DFT results

formula; space group; system; functional; remark; result
monoclinic Ba₄ErRu₃O₁₂; C2/m; -; r²SCAN; "4f moments left out; the magnetic order is undecided"; "largest atomic magnetic moment 1.29 Bohr magnetons; magnetization 0.00 T"
orthorhombic CsNdNb₂O₇(100); Pmc2₁; -; GGA-PBEsol; may be polar; surface energy per unit area 1.2 J/m^2
Cu2MoTe4; I-42m; neutral Cu vacancy, Cu-rich; r²SCAN; -; formation energy E_f 1.1 eV
monoclinic Ti₁₃W₂O₃₂; C2; -; HSE; -; computed bandgap 2.4 eV